Calculated properties

When Ni₆GeSi₂ (P6̄2m, no. 189) is calculated with r²SCAN, the bulk elastic modulus is 205 GPa. When Y₄RbGe₅ (Cmcm, no. 63) is calculated with r²SCAN, the E_form is -0.80 eV atom⁻¹. When Tc₄ScGe₂ (P4₂/mnm, no. 136) is calculated with r²SCAN, the atomic volume is 15.8 Å³ per atom. When the (0001) surface of Mn2Co8Ir10B (R-3m) is calculated with PET-MAD, on structures that it relaxed and DFT didn't (remark: on (0001), with the saddle 0.45 eV below the gas), the MLIP activation barrier Ea for H₂O dissociation from the gas phase at MLIP-optimized geometries is 0.00 eV.